Simulation summary

| Crystal | System | Method | Remark | Solute-induced increase in specific grain boundary resistance [fΩ m²] | RA [fΩ m²] | Mean electron reflection probability [%] | Area-normalized Landauer conductance [×10¹⁵ S/m²] |
|---|---|---|---|---|---|---|---|
| Mo substituting for Cu at the (211) twin boundary in θ-CuAl2 | 2.71 solute atoms per nm² | LAK + Landauer transport | the same calculation in r2SCAN missed its lab check on pure metals' clean boundaries; may include another fault beside the boundary; may not be converged | 0.275 | 1.22 | 53.3 | 0.4357 |